When the gas-phase dissociation Mg(NMe2)(OH)⁻ → Mg(NMe2)⁻ + OH is calculated with ωB97M-V//ωB97X-D3(BJ) (remark: not checked against measurements), the dissociation energy at 0 K is 3.77 eV.
We ran ωB97M-V//ωB97X-D3(BJ) on gas-phase elimination of atomic fluorine from RuHF⁺ yielding RuH⁺ (remark: not checked against measurements; a ground state's spin is unsure) and found that its dissociation energy at 0 K is 3.70 eV.
When the gas-phase dissociation Mo(NtBu)2(OH)2⁺ → Mo(NtBu)2(OH)⁺ + OH is calculated with ωB97M-V//ωB97X-D3(BJ) (remark: not checked against measurements), the dissociation energy at 0 K is 3.76 eV.
We ran ωB97M-V//ωB97X-D3(BJ) on the gas-phase dissociation FeBr2(CO)2⁻ → FeBr(CO)2⁻ + Br (remark: not checked against measurements; spin-contaminated) and found that its dissociation energy at 0 K is 3.47 eV.
When gas-phase elimination of atomic oxygen from IrO₂Br⁺ yielding IrOBr⁺ is calculated with ωB97M-V//ωB97X-D3(BJ) (remark: not checked against measurements), the dissociation energy at 0 K is 4.26 eV.
We ran ωB97M-V//ωB97X-D3(BJ) on the gas-phase dissociation Ta(NtBu)(NEt2)2⁻ → Ta(NtBu)(NEt2)⁻ + NEt2 (remark: not checked against measurements) and found that its dissociation energy at 0 K is 3.77 eV.
We ran ωB97M-V//ωB97X-D3(BJ) on the gas-phase dissociation SeMeCl⁺ → SeCl⁺ + CH3 (remark: not checked against measurements) and found that its dissociation energy at 0 K is 3.16 eV.
When the gas-phase dissociation CuCp(thf)⁺ → CuCp⁺ + THF (thf: tetrahydrofuran) is calculated with ωB97M-V//ωB97X-D3(BJ) (remark: not checked against measurements; the double hybrid and the other functionals disagree), the dissociation energy at 0 K is 2.09 eV.
We ran ωB97M-V//ωB97X-D3(BJ) on the reaction SiHBr₂⁺(g) → SiHBr(g) + Br⁺(g) (remark: not checked against measurements) and found that its dissociation energy at 0 K is 6.63 eV.
When the gas-phase dissociation YCp3⁻ → YCp2 + Cp⁻ is calculated with ωB97M-V//ωB97X-D3(BJ) (remark: not checked against measurements; more diffuse functions might bind the anion more), the dissociation energy at 0 K is 2.64 eV.
When the gas-phase dissociation Ni(OH)(Me-amd)⁻ → Ni(OH) + Me-amd⁻ (Me-amd: N,N'-dimethylacetamidinato) is calculated with ωB97M-V//ωB97X-D3(BJ) (remark: not checked against measurements; the double hybrid and the other functionals disagree), the dissociation energy at 0 K is 2.82 eV.
When the gas-phase dissociation TiMeF⁻ → TiMe⁻ + F is calculated with ωB97M-V//ωB97X-D3(BJ) (remark: not checked against measurements), the dissociation energy at 0 K is 6.37 eV.
We ran ωB97M-V//ωB97X-D3(BJ) on the gas-phase dissociation ZnCl2(py)⁻ → ZnCl(py) + Cl⁻ (py: pyridine) (remark: not checked against measurements) and found that its dissociation energy at 0 K is 2.25 eV.
We ran ωB97M-V//ωB97X-D3(BJ) on the SiH₃⁻ + LaCl₂ fragmentation channel of gas-phase La(SiH₃)Cl₂⁻ (remark: not checked against measurements) and found that its dissociation energy at 0 K is 2.51 eV.
We ran ωB97M-V//ωB97X-D3(BJ) on the gas-phase dissociation TiH2Cl⁺ (rearranged) → TiH2⁺ (rearranged) + Cl (remark: not checked against measurements; unsure, as CCSD(T) disagrees) and found that its dissociation energy at 0 K is 4.14 eV.
We ran ωB97M-V//ωB97X-D3(BJ) on the gas-phase dissociation BHMeCl⁻ → BMeCl + H⁻ (remark: not checked against measurements; the ion is at best metastable) and found that its dissociation energy at 0 K is 3.41 eV.